{"formula": "Sb3SeS2", "sg": "P1", "xc": "HSE06+D3(BJ)", "remark": "doubtful", "DOS within ~0.4 eV of E_F [states/eV per atom]": 0.065}
{"formula": "orthorhombic ordered Sn0.25Ge0.375Si0.375", "sg": "Amm2", "case": "Al_Sn, site fraction 1/8", "xc": "DFT (r2SCAN)", "ΔE_sub [eV]": 0.10}
{"formula": "monoclinic Cu2HgGeSe2Te2", "sg": "C2", "case": "I_Te, site fraction 1/8", "xc": "BEEF-vdW", "remark": "doubtful: it includes the strain energy of another functional's geometry", "ΔE_sub [eV]": 0.11}
{"formula": "triclinic GaAl2N2As", "sg": "P1", "xc": "DFT (r2SCAN)", "lattice constant a [angstrom]": 3.399, "b-axis lattice constant [angstrom]": 5.562, "lattice parameter c [angstrom]": 9.197}
{"formula": "AcCd2BiO6", "sg": "R3", "xc": "RS-DDH", "remark": "doubtful", "calculated widest band gap in the vicinity of the Fermi level [eV]": 2.584}
{"formula": "rhombohedral ZnCr2SnO6", "sg": "R3", "case": "Cr_Sn^{0}, 40-site supercell, all Δμ = 0 relative to the elemental phases", "xc": "DFT (PBEsol)", "formation energy E_f [eV]": -0.81}
{"formula": "rhombohedral InAl2BAs4(11-20) surface", "sg": "R3m", "case": "5.9 Å thin film", "xc": "hybrid DFT (HSE06)", "calculated min. direct gap [eV]": 0.582}
{"formula": "monoclinic MoVS4", "sg": "C2/m", "case": "2D sheet, 1L nanosheet", "xc": "r²SCAN+D3(BJ)", "work function Φ [eV]": 6.09}
{"formula": "monoclinic ZrSnTe4", "sg": "P2/m", "case": "2D sheet, 2-layer stack", "xc": "rVV10", "work function Φ [eV]": 5.41}
{"formula": "breyite (monocalcium silicate)", "case": "Sb_Si (site 1 of 3), site fraction 1/6", "xc": "r²SCAN+rVV10", "total spin magnetic moment of the cell [μB]": 1, "largest single-site spin moment (m_max) [μB]": 0.210}
{"formula": "tetragonal PtPdSn4", "sg": "P4/mmm", "case": "V_Sn^{0}, 24-site supercell, all Δμ = 0 relative to the elemental phases", "xc": "hybrid DFT (HSE06)", "remark": "doubtful: it includes the strain energy of another functional's geometry", "formation energy E_f [eV]": 0.94}
{"formula": "tetragonal ZrCo2Zn", "sg": "P4/mmm", "case": "V_Co^{0}, 32-site supercell, all Δμ = 0 relative to the elemental phases", "xc": "OFR2", "remark": "doubtful: it includes the strain energy of another functional's geometry", "formation energy E_f [eV]": 1.28}